First-principles data

DFT (PBEsol) predicts that bismuth at the tellurium position (site 2 of 3) in Mg<sub>3</sub>Cd<sub>2</sub>ZnTe<sub>6</sub> (P-4m2, tetragonal) (1 in 24) (remark: doubtful) has a total spin moment m<sub>s</sub> of the cell of 1 μB and a largest single-site spin moment (m<sub>max</sub>) of 0.282 μB.

PBEsol+SOC gives tin at the tantalum position (3-fold site) in hexagonal perovskite Ba<sub>5</sub>Ta<sub>4</sub>O<sub>15</sub> (1 in 4) a total spin moment m<sub>s</sub> of the cell of 1.001 μB, a largest single-site spin moment (m<sub>max</sub>) of 0.277 μB and a max. abs. orbital moment on a single atom of 0.006 μB.